Te-substituted InGaZnO4 (R3m, 11.1% of the In sublattice, 1.4×10²¹ cm⁻³), ordered uncharged dopants of point symmetry m, crystal with separate gallium and zinc layers, r2SCAN-optimized lattice of the undoped material, spin-orbit effects ignored / HSE06 on r2SCAN geometries (remark: not checked against measurements) / calculated band gap of the undoped host 2.995 eV
zirconium-doped, cation-deficient AlN, hexagonal BN-like polymorph with planarity enforced, 6.25% dopant and 2.08% compensating vacancies on cation sites, on a wurtzite-phase (0001) template at 0% epitaxial strain, single quasirandom Al44Zr3N48 supercell / HSE06 on r2SCAN+rVV10 geometries (remark: this method missed its lab check) / calculated band gap (counting any defect levels) 3.6 eV
decomposition of chemisorbed or physisorbed PF3 to surface-bound PF2 and F on Co/Si-terminated CoSi2(110) / RPBE//rev-vdW-DF2 (remark: not checked against measurements) / reaction energy (each species adsorbed separately) 0.13 eV
the gas-phase abstraction Cu(P(CH3)3)(acac) + Cl → Cu(CH3C(O)CHC(CH2)O)(P(CH3)3) + HCl, acac: acetylacetonate / PW6B95-D3(BJ)//ωB97X-D3(BJ) (remark: the same calculation in ωB97M-V missed its lab check on activation energies) / activation enthalpy at 298 K (from separated reactants, doublet path) -38.5 kJ/mol
GaP, Vac_Ga–Cd_Ga pair, charge-state-specific ground-state geometry / HSE06 (remark: the pair may not be bound; not checked against measurements) / transition level above valence band (-2/-3) 1.34 eV / pressure coefficient of the transition level's height above the valence band (-2/-3) 47 meV/GPa / pressure coefficient of the transition level's depth below the conduction band (-2/-3) -68 meV/GPa
interstitially incorporated Ru in amorphous Nb2O5, charge state +3, averaged over cells / PBEsol on r2SCAN geometries (remark: not checked against measurements; a learned potential made the glass; a lower path may be missing) / barrier to migrate 10 Å from its lowest site 2.10 eV
grain boundary diffusion of Si along the Σ5 (210)[001] symmetric tilt grain boundary in fcc Ir / RPBE (remark: the same calculation in r2SCAN missed its lab check) / migration barrier of the pair of substitutional Si and a vacancy on Ir sites (along [001]) 1.26 eV / migration barrier of the pair of substitutional Si and a vacancy on Ir sites (along [1-20]) 1.89 eV / migration barrier of the Si interstitial or interstitialcy (along [001]) 1.66 eV / migration barrier of the Si interstitial or interstitialcy (along [1-20]) 2.01 eV
TiCpCl3 adsorbed on Si-terminated C54-TiSi2(111) precovered with 13.9 H per nm², 1.36 nm² cell / rev-vdW-DF2 (remark: this method missed its lab check on clean surfaces; the surface itself rearranges; may include a further rebuilding of the surface) / adsorption energy (negative if bound) -0.57 eV / change in adsorption energy from the clean surface (positive if weaker) 0.02 eV